First-principles data

HfZrIn6 (P4/mmm) by SOGGA (remark: doubtful: it includes the strain energy of another functional's geometry) → ΔHf -0.24 eV atom⁻¹
tetragonal Ga2Sr4C (I41/amd) by SevenNet-l3i5 (machine-learned potential) → ΔHf 0.01 eV atom⁻¹
orthorhombic NiRuVSi3 (Pmm2) by r2SCAN+rVV10 → ΔHf -0.38 eV atom⁻¹
cubic GaCu4Zr (F-43m) by LDA → ΔHf -0.17 eV atom⁻¹
Sr2ScBiSn2O9 (Cmmm) by PBEsol → ΔHf -2.28 eV atom⁻¹
MgTiP2O8 (C2/m) by r²SCAN → ΔHf -2.84 eV atom⁻¹
orthorhombic As2S3 (Pnma) by PET-OMat-S+D3(BJ) (machine-learned potential) → ΔHf -0.20 eV atom⁻¹ [lab value: As2S3 (orpiment, P21/c): formation enthalpy -22.156 kcal/mol (298 K)]
tetragonal InCdN (P4/nmm) by PET-MAD-S 1.6 (machine-learned potential) (remark: doubtful: it includes the strain energy of another functional's geometry) → ΔHf 0.36 eV atom⁻¹